First-principles data

V5C4N [R-3m] by PBEsol => theoretical electronic band gap 0.0 eV
VSnS3Se [Ima2], -1% biaxial strain in the (001) plane by PET-OMat-S (machine-learned potential) => energy relative to the unstrained structure 0.798 meV per atom, mean in-plane stress σ∥ (positive = tensile) -0.574 GPa
Nb₅W₂ [#166] by r2SCAN => mass density 11.41 g/cc, nearest-neighbor distance averaged over all atoms 2.770 Å, a-axis length 4.614 Å, c 19.71 Å, avg. NN distance at the W site (8 neighbors) 2.802 Å
Al₆AsN₂P₃ [#156], (0001) plane strained biaxially by -1% by LDA => energy relative to the unstrained structure 2.156 meV per atom, mean in-plane stress σ∥ (positive = tensile) -2.029 GPa
Ni₅Sc [#191] by PBEsol => electronic density of states near the Fermi level (within about 0.2 eV) 1.052 states/eV per atom, spin polarisation in the vicinity of the Fermi level -16.88 %, largest local spin magnetic moment μ_spin 0.311 μB
hcp cobalt [#194] by r2SCAN+SOC => net spin moment 1.7 Bohr magnetons per atom; vs measured: saturation moment per atom 1.72 μB (bulk)
AgSbS2 [Pnma] by HSE06 => electron effective mass 0.37 m_e
CaFeSb2O6 [R3] by PET-OMat-S (machine-learned potential) => K0 70 GPa
tetragonal tungsten bronze K₃Li₂Nb₅O₁₅ [#127], (110) plane strained biaxially by -1.5% by HISS => theoretical electronic band gap 3.9 eV; vs measured: unstrained K3Li2Nb5O15 (P4bm): band gap 3.2 eV (298 K)
Fe₂Ni₉Pt [#65] by MACE-MPA-0 (machine-learned potential) => wavenumber of the lowest-lying optical phonon at the Brillouin zone centre (negative if imaginary) 90.43 cm⁻¹
Ta3NbSn2Se12 [P1] by MACE-MPA-0 (machine-learned potential) (remark: doubtful: it relaxed to a cell whose proportions differ from the given one's by over 8%) => cell volume per atom 28 Å3/atom
tetragonal Ge₃Nb₅ by r2SCAN => cell volume per atom 17 Å3/atom